When a Cu substitutional on Ag (CuAg) in La3Ag2Al7 (R-3m) (1 in 8) is calculated with HSE, the density of states within about 0.4 eV of the Fermi level is 0.331 states/eV per atom. We ran GGA-PBEsol on a neutral missing As atom (VAs) in Ag2SnAsSe4 (P1) (32-atom cell) and found that its density of states within about 0.4 eV of the Fermi level is 0.387 states/eV per atom. We ran SOGGA on neutral antisite Ni on the Al sublattice (NiAl) in NbCo3Ni3Al (Amm2) (32-atom cell) and found that its density of states within about 0.4 eV of the Fermi level is 1.069 states/eV per atom, its spin polarisation near the Fermi level is -35.50 %, its net spin moment of the cell is 11.95 μB and its largest spin moment on one atom is 0.993 μB. We ran HSE on a Ni substitutional on Au (NiAu) in HfAuIn (P-6m2) (1 in 12) (remark: doubtful: the cells may differ in a second way, such as a distortion that only some of them made, so their differences needn't come from the stated change) and found that its density of states within about 0.4 eV of the Fermi level is 0.394 states/eV per atom.